[GAM] tetragonal Fe4Ir (I4/m), ε_[110] = +3%, uniaxial: net spin moment = 2.48 μB/atom
[r²SCAN+rVV10] awaruite (FeNi3): net spin moment = 1.32 μB/atom; vs experiment: saturation moment per atom = 1.2 μB (Cu3Au type, ordered, approximate)
[r²SCAN-L] orthorhombic AlMgRu (Pmmm): net spin moment = 0.09 μB/atom
[SOGGA] PuCl3 (P63/m), +4.5% biaxial strain in the (0001) plane: net spin moment = 1.25 μB/atom
[hybrid DFT (HSE06)] ScFeO3 (R-3c): net spin moment = 1.00 μB/atom
[hybrid DFT (HSE06)] cubic F6LiMoRb2 (Fm-3m): net spin moment = 0.30 μB/atom
[r²SCAN+SOC] Fe2Pd3Cu (P4/mmm), on the lattice of Fe2Pd3Au: net spin moment = 1.21 μB/atom
[M06-SX] orthorhombic CrIn2O8Sb (Cmmm): net spin moment = 0.08 μB/atom
[MS1] cubic Ba2CrNbO6 (Fm-3m) (remark: not the ground state): net spin moment = 0.30 μB/atom
[HISS] rhombohedral La3MoO6 (R-3) (remark: not the ground state): net spin moment = 0.30 μB/atom
[r²SCAN+rVV10] tetragonal AlMn3V2 (P4/mmm) (remark: doubtful): net spin moment = 0.72 μB/atom
[MS-PBEl] tetragonal CaO4Ru (I4_1/a): net spin moment = 0.00 μB/atom
[TM] trigonal MoSe3TeV (P3m1): net spin moment = 0.15 μB/atom
[PBEsol+SOC] MnSnAl (P42/mmc): net spin moment = 0.52 μB/atom
[hybrid DFT (HSE06)] NbCoNiAl (F-43m), +2% uniaxial strain along [111], other dimensions held: net spin moment = 0.63 μB/atom
[DFT-PBEsol] tetragonal MnV8W3 (P-4m2): net spin moment = 0.16 μB/atom